First-principles data

Calculations on Al4S3Se3 [P2/m] with LDA yield a formation energy from the elements of -1.00 eV atom⁻¹.
With SevenNet-l3i5 (machine-learned potential), we obtain for MgGaCH [P4/mmm] (on the lattice of MgAlCH) a lowest Γ-point phonon frequency excluding acoustic modes (imaginary reported as negative) of -278.7 1/cm.